First-principles data

formula	space group	system	functional	elastic strain energy [meV per atom]	uniaxial stress (tension positive) [GPa]
CuPtAsS2	Cmc2_1	ε_[010] = -1.2%, uniaxial	GGA-PBEsol	0.857	-1.386